DFT results

B3LYP-D4/C-PCM gives the second intermediate in the aqueous cleavage of the Si-N bond of Si(NH2)3-NHSiH3 (a cluster model of silicon nitride) by water (helped by acetic acid) (3 further explicit waters, etchant at 1 mol/L, associative path; at this point: adduct) a Si–N(leaving group) distance of 1.764 Å, an internuclear separation R(Si–O) of the new bond of 1.762 Å and an angle of the new bond relative to the bond to the leaving group of 91 degrees. B3LYP-D4/C-PCM gives the fourth intermediate in the aqueous cleavage of the Si-N bond of Si(NH2)3-N(SiH3)2 (a cluster model of silicon nitride) by HF with acetic acid (3 further explicit waters, etchant at 1 mol/L, its parts already together, associative path; at this point: adduct) a Si–N(leaving group) distance of 1.839 Å. B3LYP-D4/C-PCM gives the second transition structure in the reaction where H₃PO₄ cleaves the Si–N bond of Si(NH₂)F₂–N(SiH₃)₂ (a molecular model of silicon nitride) in water (3 further explicit waters, etchant at 1 mol/L, associative path; at this point: 2 H transfers) a Si–N(leaving group) distance of 1.740 Å and an abs(ν_imag) of 603 cm⁻¹. B3LYP-D4/C-PCM gives the seventh intermediate in the aqueous cleavage of the Si-N bond of Si(NH2)3-NHSi(OH)3 (a cluster model of silicon nitride) by HF with H3O⁺ (3 further explicit waters, etchant at 1 mol/L, its parts already together, associative path; at this point: adduct) a Si–N(leaving group) distance of 2.005 Å.